When an O atom (bonded to 3 In and 1 Zn at 1.96 to 2.54 Å) in amorphous In-Zn oxide (In:Zn = 1:1) (defect-free, quenched sample 1) is calculated with LAK on r2SCAN geometries (remark: such values missed their lab check; a learned potential made the glass), the NQCC C_Q for ¹⁷O is 2.67 MHz.

We ran ωB97M-V//ωB97X-D3(BJ) on the gas-phase dissociation BMe2(NMe2) → BMe2 + NMe2 (remark: not checked against measurements) and found that its ΔE_diss(0 K) is 5.31 eV.

We ran r2SCAN+rVV10 on a germanium dangling bond with two Si back-bonds and one Ge back-bond near the SiO2/Si0.5Ge0.5(001) interface, Si0.5Ge0.5 relaxed (0.5 Å into the Si0.5Ge0.5 from interface 2, total charge 0, reaction: Ge• + H2 → Ge-H + H) (remark: one path at one site in one model; the released atom ends up bonded, not free; more than one step, with one saddle converged; the same calculation in HSE06 missed its lab check) and found that its barrier for the forward reaction is 1.47 eV.

We ran HSE06-D3(BJ)//r2SCAN+rVV10 with a ωB97M-V cluster correction on the reaction Ga(CH3)3(g) → Ga(CH3)2* + CH3* (dissociative adsorption; Ga(CH3)2 goes to the Ge atom and CH3 to the Si atom) at the two atoms of one dimer (bare Si and bare Ge) on H/Si(001)-(2×1), H-covered everywhere but the reaction site (2.36 nm² simulation cell) (remark: not checked against measurements) and found that its adsorption energy before reaction (negative if bound) is -0.72 eV and its overall reaction energy, from the separated reactants to the product is -2.84 eV.

When the dissociative (e,2e) reaction of gas-phase RuHF3 leading to neutral RuF3 and the H⁺ ion is calculated with PBE0-D3(BJ)//ωB97X-D3(BJ) (remark: not checked against measurements; a ground state's spin is unsure), the E_th (thermochemical, 0 K) is 15.78 eV.

We ran optB88-vdW on rev-vdW-DF2 geometries on an ordered monolayer of the aminosilane C22H49NSi (O-H* + R-SiMe2(NMe2) → O-SiMe2R* + HNMe2, R = octadecyl) on 4H-SiC(0001), with one OH on each top Si atom (packing density 2.44 molecules/nm², 1 per supercell) (remark: not checked against measurements; on the hexagonally stacked one of this polytype's two terraces) and found that its grafting energy per molecule from the vapour onto the ungrafted surface (favourable when negative) is -2.11 eV.

When an O atom (bonded to 3 In; 3.32 Å from the defect) at an O vacancy (charge 0; the missing O was bonded to 1 In and 2 Zn; nearest metals Zn at 1.6 Å, In at 1.8 Å, Zn at 2.1 Å, Zn at 3.8 Å and In at 4.0 Å) in a-InGaZnO4 (low density, 5.24 g/cc) is calculated with r2SCAN (remark: such values missed their lab check; a learned potential made the glass), the NQCC C_Q for ¹⁷O is 4.36 MHz and the asymmetry parameter η of the electric field gradient tensor is 0.56.

When Al on Ge's site in α-quartz GeO2 [P3121] (charge -1, atom: O with 1 Ge at 1.71 Å and 1 Al at 1.75 Å, 1.8 Å from the defect) is calculated with PBEsol ΔSCF on r2SCAN geometries (remark: such values missed their lab check), the O 1s core-electron binding energy shift (ΔCEBE) relative to the pristine lattice is -1.62 eV.

When *NH3 + *Cl → *NH2 + *HCl on the mixed Co/Si-terminated CoSi2(110) surface is calculated with harmonic transition-state theory on optB88-vdW//rev-vdW-DF2 (remark: the same calculation in rev-vdW-DF2 missed its lab check on barriers), the log10 of the forward rate constant in s⁻¹ at 200 °C, per site at unit coverages is 0.9, the log10 of the forward rate constant in s⁻¹ at 300 °C, per site at unit coverages is 2.9, the log10 of the forward rate constant in s⁻¹ at 400 °C, per site at unit coverages is 4.3 and the log10 of the reverse rate coefficient in s⁻¹ per surface site at 300 °C, for unit coverages of the reacting species is 8.7.

We ran RPBE on Re on Ru's site in hcp Ru [P63/mmc] (remark: the same calculation in PBEsol missed its lab check) and found that its relaxation volume ΔV_rel is 1.0 Å3, its biaxial strain coefficient of the formation energy, (001) plane, tensile strain positive is -25 meV/% and its strain derivative of the defect formation energy under uniaxial tension along [100] is -9 meV/%.

We ran rev-vdW-DF2 on CH3CH2OH/Ir(111) (remark: this method missed its lab check) and found that its adsorption energy E_ads (negative = bound) is -0.79 eV and its formation energy relative to CH4(g), H2O(g) and H2(g) is 0.88 eV.

We ran LAK on r2SCAN geometries on an O atom (neighbours Zn at 1.95 Å (which has 4 O), In at 2.10 Å (4 O), In at 2.14 Å (5 O); 2.85 Å from the defect) at an O vacancy (charge +1; the missing O was bonded to 3 In and 1 Zn; nearest metals Zn at 1.8 Å, In at 2.3 Å, In at 2.5 Å, In at 2.8 Å and In at 2.9 Å) in amorphous In-Ga-Zn-O (In:Ga:Zn = 5:1:6) (remark: a learned potential made the glass; it may ionize in a larger cell; this form is never the stable one in HSE06) and found that its atomic s spin population ρ_s in the PAW sphere is 0.007 electrons and its p-projected spin density integrated over the atomic PAW sphere is 0.063 electrons.